Computed values

Compound	Symmetry	Case	Method	Cell parameter a [Å]	b [Å]	c [Å]	⟨dNN⟩ (dopant site, 8-fold coordination) [Å]	Relative change in volume per atom [%]
orthorhombic Sc5Co2As	Fmmm, orthorhombic	Pb-for-As substitution (Pb_{As}), 1 in 4	DFT (r2SCAN)	9.460	9.440	13.66	3.040	2.916